Simulation summary

Task: estimate the r2SCAN+U result for ZnNiFe4O8 (R3m).
Answer: electron density-of-states effective mass 3.1 mₑ, Nc at 300 K 1.4e+20 per cm³, ΔE to next CB (same spin) 0.00 eV, energy separation to the opposite-spin conduction band minimum 0.47 eV, effective hole mass 7.2 mₑ and valence-band density-of-states effective mass 15 mₑ

Q: What does r2SCAN give for Sn₃B₃O₇F (Pna2₁, No. 33)?
A: The electron density-of-states effective mass is 2.1 mₑ, the Nc at 300 K is 7.6e+19 per cm³, the spacing of the two lowest CBs is 0.00 eV, the effective hole mass is 2.6 mₑ, the valence-band density-of-states effective mass is 3.4 mₑ and the effective DOS Nv (T = 300 K) is 1.5e+20 per cm³.